Crystal, Space group, System, Functional, Result
Zr3FeSi3, "C2/m, monoclinic", "Mn atom occupying a Fe lattice site, on 1 of 6 sublattice sites", DFT-r2SCAN, cell parameter a 9.910 angstrom; b 3.866 angstrom; cell parameter along the c axis 12.89 angstrom; average distance from the dopant site to its 4 nearest neighbors 2.309 angstrom; ΔV_atom/V_atom 0.210 %
In3B3P5As, "P3m1, trigonal", "Cd atom occupying an In lattice site (site 2 of 3), on 1 of 9 sublattice sites", DFT-r2SCAN, cell parameter a 3.647 angstrom; cell parameter along the c axis 19.16 angstrom; average distance from the dopant site to its 4 nearest neighbors 2.457 angstrom; ΔV_atom/V_atom -1.199 %